DFT-r2SCAN predicts that Lu₂ZrF₁₀ (Pmma) has a crystallographic density D_x of 4.45 g cm⁻³ and a cohesive energy per atom of 5.98 eV per atom.
r2SCAN+rVV10 gives Ba₄N₂HI (R3̄m) a 1/ε_∞ − 1/ε_0 entering the cooling rate of 0.1480.
phonons alone in r2SCAN, at 300 K gives ThPtSi (I4₁md) an electron mean free path λ at room temperature (r2SCAN) of 2.0 nm.
r2SCAN+rVV10 predicts that cesium uranate (I4/mmm) has a net spin moment of 0.00 μ_B/atom.